A C atom (in C5MoO5; bonded to O and Mo; one of 3 alike) of reacted Mo(CO)6 (split into C5MoO5 (on W) and CO (on W)) on clean W(110) (coverage 0.88 per nm²) was studied in RPBE ΔSCF on r2SCAN+rVV10 geometries (remark: not checked against measurements; other products may be lower), where its C 1s core-level shift (work function of the adsorbate-free surface added) with respect to C bound to O and Mo in gaseous molybdenum hexacarbonyl equals -2.66 eV.